DFT results

Compound	Symmetry	System	Functional	Energy relative to the unstrained cell [meV/atom]	Mean in-plane stress, positive in tension [GPa]
Be3Na2S4	P-6m2	biaxial ε∥ = -1.2%, (0001) plane	PET-OMat-S (machine-learned potential)	2.983	-1.962